Calculated properties

r2SCAN-L predicts that tetragonal Br2Li4O [I4/mmm] (+2% biaxial strain in the (110) plane, other dimensions held) (remark: doubtful: the differences between the cells may be largely numerical noise or rounding) has an energy relative to the unstrained structure of 1.745 meV per atom.
MACE-MPA-0 (machine-learned potential) predicts that tetragonal B2Ta3 [P4/mbm] (+1.5% uniaxial strain along [100], other dimensions held) has an energy relative to the unstrained structure of 4.729 meV per atom and an axial stress under uniaxial loading (tensile positive) of 7.789 GPa.
GGA-PBEsol gives corundum-type Mg4O9Ta2 (+0.75% biaxial strain in the (0001) plane) an energy relative to the unstrained structure of 1.138 meV per atom and an average in-plane normal stress (+ tensile, − compressive) of 2.568 GPa.
r2SCAN meta-GGA predicts that LaAlS3 [R-3c] (+3% uniaxial strain along [1-100], other dimensions held) has an energy relative to the unstrained structure of 7.005 meV per atom and an axial stress under uniaxial loading (tensile positive) of 3.605 GPa.
r2SCAN meta-GGA gives Sr5Ag [P4/mmm] (+2% biaxial strain in the (100) plane, other dimensions held) (remark: doubtful) an energy relative to the unstrained structure of 4.863 meV per atom.
GGA-PBEsol predicts that monoclinic La2O6ScY [P21/c] (+1.6% biaxial strain in the (001) plane) has an energy relative to the unstrained structure of 5.827 meV per atom and an average in-plane normal stress (+ tensile, − compressive) of 4.265 GPa.
PET-OMat-S+D3(BJ) (machine-learned potential) gives W2TiS5Te [Cm] (-0.5% biaxial strain in the (001) plane) an energy relative to the unstrained structure of 0.352 meV per atom and an average in-plane normal stress (+ tensile, − compressive) of -0.582 GPa.
r2SCAN meta-GGA predicts that monoclinic AuBiTe [C2/c] (+2.4% biaxial strain in the (001) plane, other dimensions held) has an energy relative to the unstrained structure of 7.309 meV per atom and an average in-plane normal stress (+ tensile, − compressive) of 1.503 GPa.